Simulation summary

CaZnP (calcium zinc phosphide) [C2/m, #12] | WC | calculated Eg: 0.7 eV
intermetallic Ta8Mo [I4/mmm, #139], neutral point defect N_i, 27-atom supercell, elemental reference states | rev-vdW-DF2 (remark: doubtful: it includes the strain energy of another functional's geometry) | ΔEf: -2.9 eV
Nb4Ni [Fmmm], (010) surface, 4.3 Å film | r2SCAN meta-GGA | workfunction: 4.3 eV
CaBi2S4 (calcium bismuth sulfide) [R-3m, #166], 2D sheet, 1 ML | HISS | VBM depth below vacuum: 7.3 eV